DFT results

DFT-PBEsol run on GeSc2Se2Te2 in C2, no. 5, Imm2 configuration finished: lattice constant a = 7.986 Å, lattice constant b = 11.14 Å, lattice constant c = 5.602 Å, density = 5.384 g/cm³, mean distance to the nearest neighbour = 2.693 Å
DFT-PBE run on Fe3Ni8Si5 in Pm-3m, no. 221 finished: energy of formation = -0.31 eV per atom